According to DFT-PBEsol, orthorhombic La6Cu3Ni (space group No. 38) (remark: doubtful: the cell and its end members may not have kept one structure) has a mixing enthalpy with respect to I4/mmm La3Cu2 and I4/mmm La3Ni2 of 0.925 meV atom⁻¹.

According to DFT-PBEsol, orthorhombic La3CuNi (space group No. 63) (remark: doubtful: the cell and its end members may not have kept one structure) has a mixing enthalpy with respect to I4/mmm La3Cu2 and I4/mmm La3Ni2 of 4.656 meV atom⁻¹.